wurtzite GaN (P63mc), Ca on Ga's site next to Mn on Ga's site, charge -1, spin 2, about Cs symmetry, nucleus: Mn with 4 N at 1.87 to 2.04 Å, part of the defect and with the most spin; PBEsol on HSE06 geometries; Voronoi spin population of the atom 3.504 electrons
reaction Sc(Me-amd)Cp2* → Sc(CH3NC(CH3)NCH2)Cp2* + H* on Sc/Si-terminated ScSi(010) (axes c < a < b), Me-amd: N,N'-dimethylacetamidinate; harmonic transition-state theory on optB88-vdW//rev-vdW-DF2 (remark: the same calculation in rev-vdW-DF2 missed its lab check on barriers; an adsorbate's ring lies on the surface, and has nearly left its metal; further bonds break past the saddle); log10 of the forward rate constant in s⁻¹ at 200 °C 3.5; log10 of the forward rate constant in s⁻¹ at 300 °C 5.2; log10 of the forward rate constant in s⁻¹ at 400 °C 6.4; log10(k_rev/s⁻¹) at 300 °C, per site at unit coverages 3.2